First-principles data

[r2SCAN+rVV10] (101)-oriented alpha-cristobalite SiO₂ with 4.9 Q3 Si-OH surface sites per nm², band of the O-H stretch of weakly hydrogen-bonded OH bonded to Si (the higher in wavenumber of 2 such; one mode per cell) at the reacting site before the step O-Hf(C5H5)2Cl* + H2O → O-Hf(C5H5)2(OH)* + HCl (earlier: HfCp2Cl2 binds at O-H and loses Cl as HCl), 1.6 nm² cell (remark: such values missed their lab check in r2SCAN+rVV10): harmonic frequency = 3722 cm^-1, harmonic wavenumber after deuteration (H → D) = 2713 cm^-1